DFT results

At the PBE level, an isolated sheet of Sb₈Se₆Te₅S (remark: doubtful: it includes the strain energy of another functional's geometry) shows a mixing energy relative to isostructural Sb₄Se₃Te₃ and Sb₄Se₃S₃ sheets of 4.045 meV per atom.
According to HSE06, a sheet of Sb8Se6TeS5 (remark: doubtful: it includes the strain energy of another functional's geometry) has a mixing energy relative to isostructural Sb₄Se₃Te₃ and Sb₄Se₃S₃ sheets of 7.168 meV per atom.